Computed values

r2SCAN gives ordered Sn0.75Ge0.25O2 (space group Immm, #71) a shear modulus μ of 102 GPa and a Young's modulus of 264 GPa.
When B1 C4 Li1 N4 (P-43m) is measured, the density is 1.228 g/cm³ (cubic, calculated from X-ray cell). r2SCAN gives B1 C4 Li1 N4 (space group P-43m, #215) a crystallographic density Dx of 1.22 g/cm3, a decomposition energy ΔEd (compound minus competing phases) of 442 meV atom⁻¹ and a cohesive energy of 5.77 eV per atom.